Computed values

| formula | case | theory | remark | net Ir growth per cycle (400 °C) [atoms/nm²] |
|---|---|---|---|---|
| thermal atomic layer deposition of iridium on Ir(111) from iridium acetylacetonate (Ir(acac)3) and O2 | doses: 10 Pa for 2 s then 100 Pa for 10 s, with 5 s purges, acac: acetylacetonate | a mean-field microkinetic model on optB88-vdW//rev-vdW-DF2 (worse than guessing on published processes) | this model missed its lab check; the model has no sink for the precursor's carbon, so any that stays limits growth; etching; that may be false, as this functional puts deposition too far uphill; the outcome rests on a by-product's vapour pressure, which is very unsure; etching may be this functional's error | -1.4 |